{"compound": "MgO5ScTa", "space_group": "Amm2, no. 38", "system": "S_O (site 2 of 6), 1 of 30 replaced", "method": "HSE", "calculated maximum gap around the Fermi energy [eV]": 4.793, "calculated HOMO-LUMO gap [eV]": 4.793}
{"compound": "N4Sc3Ti2", "space_group": "C2/m, no. 12", "method": "GGA-PBEsol", "mean atomic volume [Å3/atom]": 12}
{"compound": "IrMg4Zn", "space_group": "I4/mcm, no. 140", "method": "GGA-PBEsol", "D(E) averaged from about 0.4 eV below to about 0.4 eV above EF [states/eV per atom]": 0.410}
{"compound": "Ca2Si2SrZn2", "space_group": "R-3m, no. 166", "system": "(11-20) slab, 6.3 Å slab", "method": "MACE-MPA-0 (machine-learned potential)", "γ_surf [J m-2]": 0.8}